compound	space group	method	calculated band gap [eV]
La2LuO3	P-3m1, no. 164	WC+SOC	0.00